First-principles data

monoclinic HfO₂ [P2₁/c, no. 14], interstitial lithium (Liᵢ), net spin 1 μB at charge 0 and 0 μB at charge -1 by r2SCAN (remark: one charge is never the lowest (negative U); one charge would lose its carrier to a band; from an extrapolated curve; such values missed their lab check) -> E(q = -1, R_eq of q = 0) − E(q = -1, R_eq of q = -1) 0.54 eV, mean number of phonons emitted (Huang–Rhys factor) on relaxing in charge state -1 from the charge 0 geometry 14